formula, space group, case, theory, result
SiH, "P-3m1, No. 164", "two-dimensional (2D) nanosheet, 2 layers thick", r²SCAN+D3(BJ), distance between the outermost atomic planes 8.664 Å
WSTe, -, "Sb incorporated on the Te sublattice in a sheet, doped with 14.3% antimony", PBE, distance between the outermost atomic planes 3.444 Å; avg. dopant–NN distance (3 neighbors) 2.791 Å; change in the in-plane area per atom 0.993 %
GaSe, -, "neutral Ga antisite on the Se site in a sheet, calculated in a cell of 36 atoms", PBEsol, distance between the outermost atomic planes 4.915 Å; mean outward displacement of first-shell atoms from the defect site 0.187 Å; largest displacement of a host atom 0.216 Å
NaTiWO4, -, "neutral Na monovacancy in a sheet, calculated in a cell of 28 atoms", PBEsol, distance between the outermost atomic planes 8.148 Å; mean outward displacement of first-shell atoms from the defect site 0.073 Å; largest displacement of a host atom 0.090 Å
HfSTe, -, "neutral S vacancy in a sheet, 36-atom cell", PBEsol, distance between the outermost atomic planes 3.432 Å; mean outward displacement of first-shell atoms from the defect site 0.437 Å; largest displacement of a host atom 0.437 Å
CuTe, -, "Cl incorporated on the Te sublattice in a sheet, doped with 25% chlorine", PBEsol, distance between the outermost atomic planes 3.599 Å; avg. dopant–NN distance (4 neighbors) 2.392 Å; change in the in-plane area per atom 10.39 %
Sb2SeTe2, -, "neutral Te monovacancy in a sheet, calculated in a cell of 35 atoms", PBEsol, distance between the outermost atomic planes 6.995 Å; mean outward displacement of first-shell atoms from the defect site -0.123 Å; largest displacement of a host atom 0.165 Å
Sc4Se3Te3, -, "neutral Se-on-Te antisite (3-fold site) in a sheet, 20-atom cell", PBE, distance between the outermost atomic planes 6.798 Å; mean outward displacement of first-shell atoms from the defect site -0.049 Å; largest displacement of a host atom 0.060 Å